{"compound": "ZrO2 in the antipolar Pbca structure, dual-substituted on the cation sublattice with 6.25% Si and 6.25% Ce", "system": "stress-free, Zr28Si2Ce2O64 SQS supercell, one configuration", "method": "DFT-PBEsol", "remark": "not checked against measurements", "E − E_Pca2_1 [meV per formula unit]": 8.2}
{"compound": "tetragonal (P42/nmc) HfO2 co-doped with 9.38 at.% Al and 9.38 at.% V (cation basis)", "system": "stress-free, Hf26Al3V3O64 SQS supercell, one configuration", "method": "HSE06 on r²SCAN+rVV10 geometries", "remark": "the same calculation in r2SCAN+rVV10 missed its lab check; the tetragonal cell is distorted, and is tetragonal only on average", "E − E_Pca2_1 [meV per formula unit]": -49.8}
{"compound": "P42/nmc-phase Hf0.5Zr0.5O2 with 6.25% Al and 3.12% Ti cation substitution, compensated by vacancies on 1.56% of the O sites", "system": "stress-free, Zr15Hf14Al2TiO63 SQS supercell, one configuration", "method": "DFT-r2SCAN", "remark": "the same calculation in r2SCAN+rVV10 missed its lab check; the tetragonal cell is distorted, and is tetragonal only on average", "E − E_Pca2_1 [meV per formula unit]": -11.6}
{"compound": "monoclinic (P21/c) ZrO2 with La on 6.25% of the cation sites, compensating vacancies on 1.56% of the O sites and uncompensated vacancies on 3.12% of the O sites", "system": "stress-free, one quasi-random Zr30La2O61 cell", "method": "DFT (LDA)", "remark": "not checked against measurements", "E − E_Pca2_1 [meV per formula unit]": -9.2}